Calculated properties

- elemental silicon, Cr–In complex (Cr_i–In_Si), charge 0, spin 5/2, about C3v symmetry, nucleus: Si with 4 Si at 2.35 to 2.36 Å, 4.52 Å from the atom with the most spin, mean of 3 alike: DFT-HSE06 (remark: the isotropic part lacks core polarization) smallest-magnitude principal value of the ²⁹Si hyperfine tensor -2.67 MHz, intermediate-magnitude principal value of the ²⁹Si hyperfine tensor -2.82 MHz, largest-magnitude principal value of the ²⁹Si hyperfine tensor -3.35 MHz
- 4H-carborundum, Be–Al complex (Be_Si–Al_Si), 4H polytype, charge 0, spin 1/2, on the hexagonal site of Si and the quasi-cubic site of Si, about Cs symmetry, nucleus: Si with 4 C at 1.87 to 1.91 Å, 1.87 Å from the atom with the most spin, mean of 2 alike: DFT-HSE06 (remark: the ground state is unsure; may be spin-contaminated; the isotropic part lacks core polarization) smallest-magnitude principal value of the ²⁹Si hyperfine tensor 20.0 MHz, intermediate-magnitude principal value of the ²⁹Si hyperfine tensor 22.8 MHz, largest-magnitude principal value of the ²⁹Si hyperfine tensor 24.3 MHz